DFT results

HSE06 hybrid DFT predicts that β-PbO₂ in P4₂/mnm has a computed electronic band gap of 0.27 eV. Experimentally, PbO2 (P42/mnm) has an optical gap of 1.7 eV (β).
G0W0 with spin-orbit coupling predicts that TiGeO₄ in Cmmm has a computed electronic band gap of 3.20 eV.